Simulation summary

r2SCAN+rVV10, for the best-conducting or the mean polarisation gives Y2C2S (space group C2/m) a first plasmon energy Ep (best-conducting or mean polarisation) of 3.06 eV.
r2SCAN gives RbCaIrH6 (space group P3m1) a mass density of 4.14 g/cc, a signed distance to the hull of all other phases (positive above) of 29 meV/atom and a cohesive energy per atom of 3.21 eV/atom.
PBEsol gives LaSnH (space group Cmcm) a smallest principal value of the phonon-limited resistivity tensor at 300 K of 23.88 micro-ohm cm, a maximum-to-minimum directional resistivity ratio of 2.44, a phonon-limited electrical resistivity at 77 K from the Ziman formula of 5.84 micro-ohm cm, a relative temperature coefficient of the electron-phonon resistivity, d(ln ρ)/dT, at 300 K of 0.42 % per K, a τ_Drude(300 K) of 17.3 fs and an unscreened plasma energy ħω_p calculated with the PBEsol functional of 2.77 eV.
r2SCAN predicts that RbLaS2 (space group R-3m) has a total magnetic moment per atom of 0.00 μ_B/atom.
r2SCAN, from the optical spectrum predicts that CsCl-type ruthenium aluminide has an intraband plasma energy ħω_p of 8.02 eV.
r2SCAN+rVV10, averaged at 300 K gives LaFeN2 (space group I-42d) an average hole effective mass of 1.38 m_e.
r2SCAN+rVV10 predicts that KBaBi (space group P-62m) has a mean atomic volume of 44.3 A^3/atom.
PBEsol gives Lu4ReTe2 (space group I4/mcm) a mass density of 10.29 g/cc and a DOS at EF of 0.42 per eV per atom.
r2SCAN predicts that TiBeP (space group P-62m) (remark: the magnetic order is undecided) has a total magnetic moment per atom of 0.08 μ_B/atom.
r2SCAN predicts that LuYRh2 (space group P4/mmm) has a formation energy from the elements of -0.94 eV/atom.
r2SCAN gives KIrS2 (space group R-3m) a mean atomic volume of 20.0 A^3/atom.
r2SCAN predicts that Ba2Mg(BO3)2 (space group R-3m) has a total magnetic moment per atom of 0.00 μ_B/atom.
Boltzmann equation in PET-MAD, on a structure that the potential relaxed and DFT didn't gives 2H-NaTaS2 (temperature: 300) a wave-like tunneling fraction of κL at 300 K from the Boltzmann transport equation with a machine learning potential of 1 %, a τ_4ph⁻¹/τ_tot⁻¹ for heat-carrying phonons at T = 300 K (machine-learned potential, Boltzmann equation) of 14 % and a mean free path above which phonons carry half of the heat at 300 K (Boltzmann transport, machine-learned potential) of 62.6 nm.
r2SCAN+rVV10 predicts that Ca3PdO4 (space group Cmmm) has a total magnetic moment per atom of 0.00 μ_B/atom.
r2SCAN predicts that LaPt2Cd2 (space group I4/mmm) has a total magnetic moment per atom of 0.00 μ_B/atom.
r2SCAN predicts that Sr2HfZrO6 (space group P21/m) has a total magnetic moment per atom of 0.00 μ_B/atom.
r2SCAN gives Ca2BiVO6 (space group Cmcm) a mass density of 4.39 g/cc and a cohesive energy per atom of 5.46 eV/atom.
r2SCAN gives BaCo2Ge2O7 (space group Pnma) a total magnetic moment per atom of 0.00 μ_B/atom.
r2SCAN+rVV10 predicts that wurtzite-stannite Ag2ZnGeS4 has a wavenumber of the lowest optical phonon at the Γ point of 30 1/cm and a wavenumber of the highest vibrational mode at the Brillouin zone center with TO–LO splitting of 413 1/cm.
r2SCAN predicts that ordered Na0.5Li0.5HgBi (space group P-3m1) has a formation energy from the elements of -0.22 eV/atom.
a learned potential, harmonic, on a structure that the potential relaxed and DFT didn't predicts that Li2GeSiO5 (space group Cm) has a MLIP-predicted lowest ω_opt(Γ) (< 0 if imaginary) of 57 1/cm, a MLIP highest zone-center phonon frequency without the non-analytical correction of 1104 1/cm, a phonon ω_min over cell-doubling q (ML potential, < 0 if imaginary) of 20 1/cm, an imaginary soft-mode frequency from an ML potential (most negative value, 0 if none) of 0 1/cm, an upper limit of the phonon spectrum predicted by an ML potential of 1155 1/cm and a mean phonon frequency ⟨ω⟩ (MLIP) of 470 1/cm.
DD-r2SCANH with spin-orbit coupling gives CaSn2Br6 (space group P-31m) a calculated band-gap energy of 3.87 eV.
r2SCAN predicts that Li2PtBi (space group F-43m) has a photon-energy span of the hyperbolic band of 0.00 eV, a chroma C* of 13, a L* value of 60, an a* value of 9, a b* color value (+ yellow, − blue) of -9 and a minimum ħω_p over polarizations of 5.84 eV.
r2SCAN gives MgCoGe (space group P4/nmm) a mass density of 5.69 g/cc, a signed distance to the hull of all other phases (positive above) of -1 meV/atom, a cohesive energy per atom of 3.65 eV/atom and a DOS at EF of 0.43 per eV per atom.